Computed values

Crystal & Case & Theory & Remark & log10(k$_{rev}$/s⁻¹) with zero-point energy correction at 125 °C & log10(k$_{rev}$/s⁻¹) with zero-point energy correction at 400 °C \\
\hline
a Si dangling bond (backed by two O and one Si) near the interface of SiO2 on Si0.75Ge0.25(110) strained to Si & 1.4 Å into the amorphous SiO2 from interface 1, total charge 0, reaction: Si• + H2S → Si-SH + H & HSE06 + transition-state theory with a kT/h prefactor & one path at one site in one model; the bonds that change differ from those named; the released atom ends up bonded, not free; an end point may not be fully relaxed; more than one step, with one saddle converged; not checked against measurements & -5.2 & 2.4 \\